Compound	System	Theory	Calculated VBM–CBM gap [eV]	lab value
zinc-blende ZnSe (110) surface	8.0 Å thick	HSE06@PBE	2.91	bulk ZnSe (F-43m): band gap 2.7 eV (bulk)